Simulation summary

Crystal	Space group	Theory	Remark	Energy relative to the octahedral (1T) structure [meV/atom]
SnS2 (tin(IV) sulfide)	Fd-3m	B1WC	doubtful: it includes the strain energy of another functional's geometry	2.29
HfS2 (hafnium disulphide)	R-3m	DFT (LDA)	-	12.37